formula; symmetry; functional; G-modulus [GPa]; Young's modulus of elasticity [GPa]
ZrTi2Fe2Rh3Sn3; P3m1; DFT (r2SCAN); 60; 158
orthorhombic LiFe₂O₂(BO₃); #55; r2SCAN+U; 70; 181